monoclinic HfO2 (P21/c), Tc on Hf's site, charge -1, spin 1, about C1 symmetry by DD-PBE0 on HSE06 geometries => net spin on all the Hf atoms 0.02 electrons, net spin on all the O atoms 0.29 electrons, net spin on all the Tc atoms 1.69 electrons